DFT results

Compound; System; Functional; Remark; Smallest-magnitude principal value of the ¹⁷O hyperfine tensor [MHz]; ¹⁷O A-tensor eigenvalue of intermediate magnitude [MHz]; ¹⁷O principal hyperfine coupling constant (largest in magnitude) [MHz]; A_iso^core(¹⁷O) [MHz]
α-quartz silica; point defect V_Si, charge -1, spin 1/2, about C1 symmetry, nucleus: O with 1 O at 1.44 Å and 1 Si at 1.64 Å, 2.62 Å from the atom with the most spin; hybrid DFT (HSE06); this charge is never the stable one; -11.0; -11.3; -36.1; 6.60